crystal, space group, method, bulk modulus [GPa]
PdSi, C2/m, DFT (PBEsol), 166